According to MACE-MPA-0 (machine-learned potential), Ca2HfZrO6 (space group Fm-3m) has a ΔH_f of -3.32 eV per atom.
At the MEAM (force field) level, MnFe2 (space group C2/m) ((010) in-plane biaxial strain of -2.4%) shows an atomic volume of 11.8 A^3/atom.
At the DFT-PBEsol level, W3Ge2Si4 (space group Fmm2) (-0.8% biaxial strain in the (010) plane) shows an atomic volume of 13.7 A^3/atom.
According to DFT-r2SCAN, Ga4Ge (space group R-3m) (remark: doubtful: the gap is so narrow that the bands may be inverted) has a hole conductivity effective mass (directional harmonic mean) of 0.278 m_0.
At the DFT-PBE level, SiGe11 (space group P3m1) (+1.5% uniaxial deformation along [11-20]) shows a mean strain normal to the load axis of -0.246 %.
At the PBE+D3(BJ) level, In2Al3PAs4 (space group Cm) shows a computed minimum direct energy gap of 0.997 eV.
At the GFN1-xTB (tight binding) level, a freestanding sheet of ZrSe2 (remark: without LO-TO splitting) shows a highest-frequency Γ mode without LO–TO splitting of 208 cm^-1.
According to DFT-PBEsol, GdScSi4 (space group I-4m2) (cell parameters taken from GdYSi4) has a mean nearest-neighbour (NN) spacing of 2.558 angstrom and a mean distance d_avg of the 12 nearest atoms from the Sc site of 3.049 angstrom.
According to rev-vdW-DF2, Ge3C5 (space group Cm) has a ΔH_f of 0.96 eV per atom.
According to DFT-PBEsol, epsilon-FeSi-type NiSi has an average DOS within approximately ±0.2 eV of the Fermi level of 0.334 states/eV per atom.
According to SevenNet-0+D3(BJ) (machine-learned potential), Al4TeSe2S (space group P3m1) has a lowest zone-centre optic mode frequency (negative when imaginary) of 21.94 cm^-1.
At the DFT-PBEsol level, W3MoSe6Te2 (space group P-6m2) shows a computed minimum direct energy gap of 0.591 eV.
According to rev-vdW-DF2, rock-salt HfN (space group Fm-3m) has an average DOS within approximately ±0.2 eV of the Fermi level of 0.306 states/eV per atom and an average Fermi velocity of 10.83 10⁵ m/s.
According to PBE+U, RbMnInF6 (space group Imma) has an atomic volume of 19.0 A^3/atom.
According to DFT-PBEsol, Ga4InN5 (space group R-3m) ((0001) in-plane biaxial strain of -1%) (remark: doubtful) has a hole conductivity effective mass (directional harmonic mean) of 0.616 m_0.
At the DFT (LDA) level, a freestanding sheet of GeSSe (+2.4% in-plane uniaxial strain perpendicular to the shortest lattice vector) shows an E(ε) − E(0) of 2.732 meV/atom and a σ_2D (uniaxial, tensile positive) of 1.479 N/m.